Computed values

Q: What does HSE give for Hf on Si's site near the interface of monoclinic HfO2(001) on amorphous SiO2 (2.6 Å into the amorphous SiO2 from interface 2, at a site bonded to 4 O) (remark: one site in one model)?
A: The total spin magnetic moment (q = 0) is 0.00 Bohr magnetons, the nearest-neighbor distance of the Hf atom, to O, charge state 0 is 1.882 Å and the intrinsic atomic orbital (IAO) partial charge of Hf in charge state 0 is 1.68 e.

Task: estimate the r2SCAN+rVV10 result for zinc blende AlN with B on 12.5% of the cation sites and Gd on 12.5% of the cation sites (stress-free, one quasi-random Al36B6Gd6N48 cell).
Answer: unit-cell volume per cation site 21.55 Å3

Q: What does r2SCAN+rVV10//rev-vdW-DF2 give for CH₂CF₂(ads) → CHCF₂(ads) + H(ads) on the Rh(100) surface (remark: the same calculation in rev-vdW-DF2 missed its lab check)?
A: The activation energy from the adsorbed reactant is 0.45 eV and the E_a,app (from the gas-phase reactant) is -1.24 eV.

Task: estimate the r²SCAN result for the Si_Hf–Si_Hf center in o-HfO₂ (space group No. 29) (charge -2, C1 symmetry, local vibrational mode: the 7th highest of 7) (remark: its lab check passed, but had no case like this; may lie within the host's longitudinal optical band).
Answer: ω_harm 800 cm-1 and harmonic vibrational wavenumber with ³⁰Si substituted for ²⁸Si at both Si atoms of the defect 795 cm-1

Q: What does B3LYP-D4/C-PCM give for the second intermediate in the aqueous cleavage of the Si-Si bond of SiF₃-SiH₂F (a cluster model of silicon) by OH⁻ (3 further explicit waters, etchant at 1 mol/L, associative path; at this point: with the bond broken and a new group on the center)?
A: The silicon–silicon separation along the bond to the leaving group is 4.409 Å, the Si–O bond distance (new bond) is 1.574 Å and the ∠(new bond, bond to LG) is 89 °.

Task: estimate the r2SCAN + one-dimensional multiphonon theory with HSE06 coupling result for N on O's site in cubic Y2O3 (space group Ia-3) (net spin 1 μB at charge 0 and 0 μB at charge -1) (remark: the host also self-traps holes; other routes probably dominate; such values missed their lab check badly, and real capture can be far faster).
Answer: direct nonradiative multiphonon hole capture cross section at T = 300 K, initial charge state -1 3.5e-16 cm²

Task: estimate the HSE result for the Ti_In–Zn_In center in c-In₂O₃ (charge +1, spin 1/2, on the In site with 6 O at a mean 2.19 Å and the In site with 6 O at a mean 2.19 Å, about C1 symmetry, nucleus: In with 6 O at 2.12 to 2.29 Å, 4.79 Å from the atom with the most spin) (remark: a lower, rearranged state exists; the isotropic part lacks core polarization).
Answer: A(¹¹⁵In) principal value (smallest in magnitude) -40.2 MHz, A(¹¹⁵In) principal value (second largest in magnitude) -44.6 MHz and largest-magnitude principal value of the ¹¹⁵In hyperfine tensor -44.8 MHz

Q: What does HSE give for the O_C–V_C center in cubic diamond (C) (in its lowest form at each charge)?
A: The (0/+1) thermodynamic transition level above the valence band edge is 1.73 eV, the pressure coefficient of the energy separation from the VBM up to the (+1/0) level is -2 meV/GPa and the pressure coefficient of the depth of the (+1/0) charge transition level below the conduction band edge is 7 meV/GPa.

Q: What does HSE06 on r2SCAN geometries give for an O atom (bonded to 1 Ga and 3 Zn at 1.87 to 2.05 Å) in amorphous InGaZnO4 (cooled at 3 K/ps) (defect-free, quenched sample 6) (remark: such values missed their lab check; a learned potential made the glass)?
A: The ¹⁷O quadrupole coupling constant (C_Q) is -2.94 MHz.

Q: What does r²SCAN give for the point defect La_Hf in ordered Hf₀.₅Zr₀.₅O₂ (space group No. 7) (net spin 3 μB at charge +2 and 2 μB at charge +1) (remark: the same atoms are lower as another defect; the spin is unsure; one charge would lose its carrier to a band; the host itself traps this carrier about as well; this method missed its lab check)?
A: The (+1/+2) thermodynamic transition level above the valence band edge is -0.26 eV and the (+1/+2) thermodynamic transition level below the conduction band edge is 4.72 eV.

Q: What does rev-vdW-DF2//r2SCAN+rVV10 give for 4H-SiC(0001̄) with one H per top C atom, after an uptake of 2.0 O nm⁻² (0.98 nm² cell) (remark: a rebuilt layer, which a real surface needn't reach; on the hexagonally stacked one of this polytype's two terraces; r2SCAN+rVV10 missed its lab check on level shifts)?
A: The vacuum level offset between the modified and unmodified surfaces (modified minus unmodified), referenced to the bulk-like region of the slab is 0.52 eV.

Q: What does optB86b-vdW on r2SCAN geometries give for tin diffusing by the vacancy mechanism in cubic NbC (space group No. 225) (on C's site, paired with a vacancy of C) (remark: the same calculation in r2SCAN missed its lab check)?
A: The E_a for diffusion at constant c_v is 2.88 eV.

Task: estimate the rev-vdW-DF2//r2SCAN+rVV10 result for the etch step *NbF3 + *F → NbF4(g) (the Nb is an adatom, and takes F from the terrace) on Nb(110) + 0.8 F nm⁻² (terrace) (1.23 nm² cell) (remark: not checked against measurements).
Answer: ΔE_rxn before desorption of the products -0.11 eV

Q: What does PBEsol on r2SCAN geometries give for La_Ru in a-Ru₃₇Ta₃₇N₂₆ (mean over sites) (remark: not checked against measurements; a learned potential made the glass; only 2 sites gave a value)?
A: The E_sub with μ_La and μ_Ru set to the bulk elements is 1.60 eV.

Task: estimate the DD-RSH-CAM result for Cd on Ga's site in Ga3AlP4 (space group P-43m) (an ordered alloy) (remark: this charge state isn't settled).
Answer: nearest-neighbour Cd–P distance, charge state 0 2.48 Å, distance of the Cd atom from the lattice site, charge 0 0.04 Å, nearest-neighbour Cd–P distance, charge state -1 2.50 Å and distance of the Cd atom from the lattice site, charge -1 0.00 Å

Task: estimate the rev-vdW-DF2//r2SCAN+rVV10 result for MoO₂Cl₂ on clean monoclinic ZrO₂(001) (coverage 0.93 per nm², reacted: split into MoO2Cl (on O and Zr) and Cl (on Zr), 1 Mo-Cl bond opened) (remark: not checked against measurements; the surface is metastable, as it has a lower form; other products may be lower).
Answer: adsorption energy with surface reaction, referenced to the gas-phase molecule (exothermic negative) -3.24 eV